Compound, System, Functional, Remark, Result
"acetylacetone (enol) adsorbed on hydroxylated wurtzite ZnO(0001), with 5.6 bridging OH per nm²", associative (non-dissociative) adsorption at 0.92 nm⁻², r²SCAN+rVV10, "the slab has an unscreened polarization field; at best metastable, as a reacted form is lower in r2SCAN+rVV10; a bond of the surface opens", "shortest bond from adsorbate C to surface Zn 2.12 Å; shortest bond from adsorbate O to surface Zn 2.08 Å; shortest bond from adsorbate C to surface O 1.36 Å; shortest hydrogen bond (O-H···O, from the surface's H to the acceptor) 1.98 Å; largest change in C-O bond length on adsorption 0.180 Å; largest change in C-C bond length on adsorption 0.161 Å"
CH on Zn-precovered Rh(111) (15.9 Zn/nm²), A = 1.01 nm², rev-vdW-DF2, -, shortest bond from adsorbate C to surface Zn 1.99 Å; C-H bond length within the adsorbate 1.10 Å
CH4 on the bare surface of amorphous InGaZnO4, associative (non-dissociative) adsorption at 0.86 nm⁻², r²SCAN+rVV10, "one small patch, and a learned potential made the glass", shortest bond from adsorbate C to surface Zn 2.63 Å; largest change in C-H bond length on adsorption 0.011 Å